Computed values

At the PET-OMAD-S (machine-learned potential) level, ordered In0.25Al0.75Sb in Amm2 shows a volume per atom of 30.4 Å^3/atom.
At the GGA-PBE level, SrAg4Bi2 in R-3m shows a volume per atom of 25.3 Å^3/atom.